DFT results

With r2SCAN+rVV10, we obtain for a Mn substitutional on Cr in Zn2CrAl3O8 (space group R-3m, No. 166) (1 in 4) a net spin moment of the cell of 13 μB and a largest spin moment on one atom of 3.471 μB. With vdW-DF-cx, we obtain for Br substituting for O (next to 1 V) in ZrV2O7 (space group Pa-3) (1 in 28) a net spin moment of the cell of 0.995 μB and a largest spin moment on one atom of 0.753 μB. With LDA, we obtain for a Ga substitutional on Ge in Ba2ZrGeO6 (space group Fm-3m, No. 225) (1 in 4) (remark: doubtful) a net spin moment of the cell of 0.328 μB and a largest spin moment on one atom of 0.025 μB. Calculations on a Hg substitutional on Al (site 1 of 2) in In3AlN4 (space group Pm, No. 6) (1 in 4) with HSE06 yield a net spin moment of the cell of 1 μB and a largest spin moment on one atom of 0.330 μB.